baddeleyite-type hafnium oxide, O–O complex (O_i–O_i), charge -1, spin 1/2, about C1 symmetry, nucleus: Hf with 8 O at 2.06 to 2.31 Å, 2.09 Å from the atom with the most spin by HSE (remark: this charge is never the stable one) => net spin on the atom (in its Voronoi cell) -0.015 electrons, net s spin on the atom (in its PAW sphere) -0.001 electrons, net p spin on the atom (in its PAW sphere) -0.001 electrons, net d spin on the atom (in its PAW sphere) -0.015 electrons
c-silicon, Ta at an interstitial site, charge +1, spin 1, about C3v symmetry, nucleus: Si with 4 Si at 2.35 to 2.36 Å, 4.52 Å from the atom with the most spin, mean of 3 alike by PBEsol on HSE06 geometries (remark: the ground state is unsure; sensitive to the k-mesh) => net spin on the atom (in its Voronoi cell) 0.009 electrons
4H-SiC [P63mc], B on C's site, 4H polytype, charge +1, spin 1, on the quasi-cubic site of C, about Cs symmetry, nucleus: Si with 4 C at 1.88 to 1.90 Å, 4.77 Å from the atom with the most spin, mean of 2 alike by DD-PBE0 on HSE06 geometries (remark: the ground state is unsure) => net spin on the atom (in its Voronoi cell) 0.013 electrons
beta-silicon nitride, Si–vacancy complex (Si_N–V_N), charge -1, spin 1/2, on the N site with 3 Si at a mean 1.74 Å and the N site with 3 Si at a mean 1.74 Å, about C1 symmetry, nucleus: Si with 3 N at 1.75 to 1.77 Å, with the most spin by r2SCAN on HSE06 geometries (remark: this charge is never the stable one) => net spin on the atom (in its Voronoi cell) 0.385 electrons
alpha-quartz silica, Ga–N complex (Ga_Si–N_O), charge -1, spin 1/2, about C1 symmetry, nucleus: Si with 3 O at 1.62 to 1.63 Å and 1 N at 1.69 Å, 1.69 Å from the atom with the most spin by PBEsol on HSE06 geometries => net spin on the atom (in its Voronoi cell) 0.019 electrons